Computed values

compound, space group, method, remark, result
Zn8Ag2AuCu3, "Pm, No. 6", DFT (PBEsol), doubtful: the cell's symmetry or starting geometry may have kept it from a lower structure, "near-Fermi-level density of states (DOS, window half-width ≈ 0.4 eV) 0.238 states/eV per atom"
NCl, "P-1, No. 2", DFT (LDA), -, calculated electronic band gap 2.6 eV